hexagonal Hg1 I2 Mg1 (No. 194) by DSH -> calculated widest band gap in the vicinity of the Fermi level 4.625 eV, calculated energy separation between the highest filled and lowest empty states 4.625 eV
trigonal K1 Li2 Lu1 Sb2(11-20) slab (No. 164), 6.9 Å thick by HSEsol -> EA 2.50 eV
rhombohedral Au6 Cu1 Sn12(0001) slab (No. 148), 7.6 Å thick by HSE -> calculated band gap E_g 0.00 eV
tetragonal As1 Mn1 Ru2 (No. 123), neutral H interstitial defect (H(i)), 32-atom cell, μ_i = μ_i(pure element) by r²SCAN -> defect formation enthalpy ΔH_f 0.63 eV